{"formula": "W2MoSi", "sg": "P42/mmc", "xc": "PET-OMAD-S (machine-learned potential)", "mean atomic volume [Å3/atom]": 14.6}
{"formula": "F6 Ge4 S1", "sg": "R3", "xc": "HSE06+D3(BJ)", "calculated band-gap energy [eV]": 4.16}